Computed values

rVV10 gives the (010) surface of Sc3Cu [Immm] (9.5 Å thick film) an E_vac − E_F of 3.55 eV. DFT-HSE06 gives the (110) surface of W5Ag2 [C2/m] (13.1 Å film) an E_vac − E_F of 4.56 eV.